Computed values

## Fe₃CoNi(112̄0) surface (space group R3m), t_film = 3.7 Å
GGA-PBEsol results
remark: not the ground state
mean distance to the nearest neighbour: 2.336 Å
distance between the film's outermost nuclei: 2.461 Å
shortest distance between two atoms: 2.196 Å

## sodium carbodiimide (Na₂CN₂) (space group C2/m), (100) slab, t_film = 9.5 Å
HSE results
mean distance to the nearest neighbour: 1.698 Å
distance between the film's outermost nuclei: 8.693 Å
shortest distance between two atoms: 1.225 Å

## TiNiGe₂(100) surface (space group P4/nmm), t_film = 5.5 Å
GGA-PBEsol results
mean distance to the nearest neighbour: 2.482 Å
distance between the film's outermost nuclei: 3.966 Å
shortest distance between two atoms: 2.320 Å

## BaZnAlSi₂(100) surface (space group I4̄m2), t_film = 4.4 Å
r²SCAN results
mean distance to the nearest neighbour: 2.663 Å
distance between the film's outermost nuclei: 3.094 Å
shortest distance between two atoms: 2.391 Å